DFT results

When Ta$_{5}$W$_{3}$ [P4/mmm, No. 123] (ε_[001] = -2.4%, uniaxial) is calculated with DFT-PBEsol, the DOS near E$_{F}$ (about ±0.2 eV) is 0.845 states/eV per atom, the energy difference ΔE with respect to the unstrained lattice is 6.733 meV per atom and the uniaxial normal stress (compression negative) is -5.475 GPa.
We ran LAK on Pb$_{2}$BO$_{3}$Br [P321, No. 150] and found that its electron effective mass is 0.84 m₀.
When AgCuZn$_{4}$ [C2/m, No. 12] is calculated with DFT (LDA), the DOS near E$_{F}$ (about ±0.2 eV) is 0.211 states/eV per atom.
When C$_{8}$H$_{4}$I$_{2}$O$_{2}$ [C2/c, No. 15] (lattice fixed to that of C$_{8}$H$_{4}$Br$_{2}$O$_{2}$) is calculated with rVV10, the calculated smallest direct gap is 3.177 eV.
When wurtzite cadmium selenide [P6$_{3}$mc, No. 186] (ε_[1$\bar{1}$00] = -1.2%, uniaxial) is calculated with Stillinger-Weber (force field), the energy difference ΔE with respect to the unstrained lattice is 1.032 meV per atom and the uniaxial normal stress (compression negative) is -1.043 GPa.
When MoTaS2Se2 [P-6m2] (-0.8% biaxial strain in the (0001) plane) is calculated with r2SCAN+D3(BJ), the cell volume per atom is 19.7 Å³ per atom.
We ran DFT-PBEsol on Zr$_{3}$TaNb$_{8}$ [R3m, No. 160] (biaxially strained by +1% in the (10$\bar{1}$0) plane) and found that its cell volume per atom is 19.3 Å³ per atom.
We ran DFT (r2SCAN) on Pb2HgS2Te [Cm] and found that its polycrystalline transverse sound velocity is 1.309 km s⁻¹ and its θ$_{D}$ from the mean sound velocity is 139.6 K.
We ran TM on Pb$_{3}$AsClBr$_{2}$ [P4/mmm, No. 123] and found that its calculated VBM–CBM gap is 0.00 eV.
When TiNbSn$_{2}$As$_{2}$ [P4mm, No. 99] (biaxially strained by +4.5% in the (001) plane, cell otherwise fixed) is calculated with LAK, the DOS near E$_{F}$ (about ±0.2 eV) is 0.374 states/eV per atom.
We ran DFT (LDA) on Hg$_{2}$Sn$_{2}$Se$_{3}$Te [Amm2, No. 38] (remark: doubtful: it includes the strain energy of another functional's geometry) and found that its E$_{f}$ is -0.16 eV atom⁻¹.
When Cu$_{3}$Ni$_{3}$Cd$_{2}$ [Pmmm, No. 47] is calculated with MACE-MPA-0 (machine-learned potential) (remark: without LO-TO splitting), the highest optical phonon frequency at Γ is 218 cm-1.